Computed values

formula  case  theory  remark  maximum zone-center phonon frequency (no LO-TO splitting) [1/cm]
TaPBr  2D form  MACE-MPA-0 (machine-learned potential)  without LO-TO splitting  317